First-principles data

Ru (0001), bare, bis(1-dimethylamino-2-propoxo)copper adsorbed, 1.57 nm² cell by r2SCAN+rVV10 (remark: the adsorbed molecule has a nearly broken bond) => shortest distance from the molecule's Cu to the surface's Ru 2.44 Å, shortest distance from the molecule's O to the surface's Ru 2.07 Å, shortest distance from the molecule's N to the surface's Ru 2.33 Å, elongation of the molecule's most stretched Cu-N bond on adsorption 158 %, net Bader charge of the adsorbed molecule -0.64 e